| Compound | System | Theory | Remark | ¹⁷O NMR quadrupolar coupling parameter C_Q [MHz] | Quadrupolar asymmetry parameter η_Q |
|---|---|---|---|---|---|
| amorphous InGaZnO4 (cooled at 3 K/ps) | O atom (bonded to 1 In, 1 Ga and 1 Zn; 2.86 Å from the defect) at an O vacancy (charge 0; the missing O was bonded to 3 In; nearest metals In at 1.9 Å, In at 2.0 Å, In at 2.1 Å, Zn at 2.9 Å and Ga at 3.4 Å) | r²SCAN | such values missed their lab check; a learned potential made the glass | 4.76 | 0.54 |